Simulation summary

PBEsol run on AgZnIn2 [R-3m], +1.2% biaxial strain in the (0001) plane finished: density of states within about 0.2 eV of the Fermi level = 0.325 states/eV per atom, energy relative to the unstrained cell = 1.615 meV/atom, mean in-plane stress, positive in tension = 0.908 GPa
r2SCAN run on Zr2Au2C [R-3m] finished: density of states within about 0.2 eV of the Fermi level = 0.401 states/eV per atom, shear modulus (Hill average) = 60.01 GPa, Young's modulus (Hill average) = 157.7 GPa, elastic constant C11 = 210.9 GPa, elastic constant C12 = 85.65 GPa, elastic constant C13 = 111.8 GPa